Calculated properties

A15 Nb3Ga [Pm-3n, #223] by GGA-PBE → D(E) averaged from about 0.2 eV below to about 0.2 eV above EF 1.533 states/eV per atom